Simulation summary

Q: What does r2SCAN0 give for the neutral point defect v_Al (site 4 of 5) in Al5PAs2Sb2 (R3m, rhombohedral) (supercell of 70 atoms)?
A: The calculated widest gap in the density of states around EF is 0.877 eV and the maximum spin magnetic moment on a single atom is 0.363 μB.

Task: estimate the BEEF-vdW result for WN (tungsten mononitride) (Cmcm, orthorhombic).
Answer: DOS near EF (about ±0.4 eV) 0.332 states/eV per atom

Task: estimate the TASK result for ordered GaP0.375As0.625 (Cm, monoclinic).
Answer: calculated widest gap in the density of states around EF 2.031 eV and calculated gap between the highest occupied and lowest unoccupied levels 2.031 eV

Q: What does r2SCAN give for the neutral point defect Va_V in Ti4TaV3C4 (R3m, rhombohedral) (supercell of 24 atoms)?
A: The DOS near EF (about ±0.4 eV) is 0.652 states/eV per atom.

Task: estimate the PBEsol result for the point defect Y_Mg in wurtzite magnesium telluride (P6_3mc, hexagonal) (1 of 24 replaced).
Answer: substitution energy 0.67 eV

Q: What does BEEF-vdW give for the neutral point defect v_Ti in ZrTi2TaGe2 (P4mm, tetragonal) (supercell of 24 atoms)?
A: The DOS near EF (about ±0.4 eV) is 0.779 states/eV per atom.

Q: What does HSE06 give for Rb3KNa2Li2Te4 (Fmm2, orthorhombic)?
A: The volume is 34.7 A^3/atom.

Task: estimate the HSE03 result for Mg substituting for Zn in NiZnAs (F-43m) (1 in 8).
Answer: DOS near EF (about ±0.4 eV) 0.361 states/eV per atom

Q: What does PBEsol+DMFT give for L10 NiFe (P4/mmm, tetragonal)?
A: The calculated E_gap is 0.00 eV.

Task: estimate the HSE06 result for the (110) surface of SrGeN2 (I-42d) (8.0 Å film).
Answer: calculated smallest valence-to-conduction band gap at the same k-point 2.979 eV

Q: What does PBEsol give for ordered Mo0.5W0.5Rh2 (P-1, triclinic)?
A: The incompressibility is 310 GPa.

Q: What does r2SCAN give for HgHfTiAg (Cmm2, orthorhombic)?
A: The elastic-constant Debye temperature TD is 240.8 K.

Task: estimate the r2SCAN result for the neutral point defect Ga_Sb (site 3 of 4) in Ga3Al3As2Sb4 (Pm, monoclinic) (supercell size: 24 atoms, reference: pure elements).
Answer: defect formation energy 1.86 eV

Q: What does r2SCAN give for a (1 1 0) slab of SrAg3Ga2 (C2/m, monoclinic) (8.2-Å-thick slab)?
A: The γ_surf is 0.91 J m-2.

Task: estimate the revTPSS result for a (11-20) slab of MgPbSnSe3 (P3m1, trigonal) (10.3-Å-thick slab).
Answer: electron affinity 3.74 eV

Q: What does r2SCAN give for a (1 0 0) slab of YFeIrSi2 (I-4m2, tetragonal) (6.0-Å-thick slab)?
A: The γ_surf is 2.08 J m-2.

Q: What does LDA give for a (1 1 0) slab of NiAu2 (I4/mmm, tetragonal) (6.0-Å-thick slab)?
A: The workfunction is 5.38 eV.

Q: What does HSE06 give for As substituting for Ge (site 1 of 2) in Y8Ge5Sn (I-4) (1 in 10)?
A: The DOS near EF (about ±0.4 eV) is 0.476 states/eV per atom.

Task: estimate the PBEsol result for Co substituting for Ir in CrIr3 (Pm-3m) (1 in 24).
Answer: DOS near EF (about ±0.4 eV) 0.786 states/eV per atom, electron spin polarization in an energy window around EF 36.58 %, net spin magnetization integrated over the cell 9.399 μB and maximum spin magnetic moment on a single atom 1.659 μB

Q: What does r2SCAN give for the point defect As_Bi in Sr3Bi2 (tristrontium dibismuthide) (P-3m1, trigonal) (1 of 12 replaced)?
A: The lattice constant a is 5.563 Å, the lattice parameter c is 7.550 Å, the doped-site bond distance d_avg, averaged over the 8 nearest neighbours is 3.451 Å and the atomic volume change ΔΩ/Ω0 is -1.045 %.

Task: estimate the HSE06 result for a (11-20) slab of CaHgSn (P6_3mc, hexagonal) (9.6-Å-thick slab).
Answer: calculated smallest valence-to-conduction band gap at the same k-point 0.365 eV

Task: estimate the r2SCAN result for the point defect Br_F (3-fold site) in Rb3LuF6 (C2/m, monoclinic) (1 of 18 replaced).
Answer: substitution energy 2.32 eV

Task: estimate the r2SCAN result for the neutral point defect Mg_Au in MgAu2O4 (C2/c, monoclinic) (supercell size: 28 atoms, reference: pure elements).
Answer: defect formation energy -3.38 eV

Task: estimate the r2SCAN result for a (1 0 0) slab of RbGdTe4 (P4/nbm, tetragonal) (10.1-Å-thick slab).
Answer: magnetic moment 1.17 μB per atom